{"formula": "In₄Ga₄SiP₅Sb₂", "sg": "P3m1, no. 156", "case": "dopants on mutually distant sites", "xc": "optPBE-vdW", "remark": "doubtful", "energy of the pair relative to the two isolated defects [eV]": -0.432}
{"formula": "Y8Zn2In", "sg": "C2/m", "xc": "r2SCAN", "atomic volume [A^3/atom]": 28}
{"formula": "Zn₈S₃O₂SeTe₂", "sg": "Pmm2, no. 25", "xc": "MS0", "remark": "doubtful: it includes the strain energy of another functional's geometry", "heat of formation [eV atom⁻¹]": -0.7}
{"formula": "orthorhombic BeSiN₂", "case": "substitutional indium impurity at the beryllium site (In_Be), 1-in-8 replacement", "xc": "PBEsol", "total spin magnetic moment of the cell [μ_B]": 1, "largest atomic spin magnetic moment [μ_B]": 0.093}
{"formula": "(110)-oriented VCrMnSi surface", "sg": "F4̄3m, no. 216", "case": "8.0-Å-thick slab", "xc": "r2SCAN", "remark": "doubtful", "mean nearest-neighbour distance [Å]": 2.469, "slab thickness between the outermost nuclei [Å]": 6.204, "shortest interatomic contact [Å]": 2.465}
{"formula": "Ga2SbS4", "sg": "I4/m", "case": "(100) surface, 3.6 Å film", "xc": "rMS-RPBEl", "work function [eV]": 5.7}
{"formula": "GaCl", "sg": "C2/m, no. 12", "case": "freestanding sheet, 2-layer-thick film", "xc": "rVV10", "electron affinity (EA) [eV]": 4.7}
{"formula": "TiAl2", "sg": "Pmmn", "case": "(010) surface, 5.6 Å film", "xc": "LDA", "electronic DOS in a window of about ±0.2 eV centered on the Fermi energy [states/eV per atom]": 0.974}
{"formula": "Na₂TiTeO₆", "sg": "R3, no. 146", "case": "substitutional sulfur impurity at the oxygen site (S_O) (site 2 of 2), 1-in-18 replacement", "xc": "HSE06", "a [Å]": 5.246, "c-axis length [Å]": 16.35, "average bond length at the dopant site (2 nearest neighbors) [Å]": 2.389, "relative change in volume per atom [%]": 5.532}
{"formula": "Ra2IrNiO6", "sg": "Fm-3m", "case": "Au substituting for Ni, 1 in 4", "xc": "r2SCAN", "a [Å]": 8.237, "relative change in volume per atom [%]": 2.840}
{"formula": "(010)-oriented ordered PbSe₀.₅Te₀.₅ surface", "sg": "C2/m, no. 12", "case": "17.8-Å-thick slab", "xc": "HISS", "ionization potential [eV]": 5.2}
{"formula": "BiSb₃Te₆", "sg": "Imm2, no. 44", "xc": "r2SCAN", "heat of formation [eV atom⁻¹]": 0.0}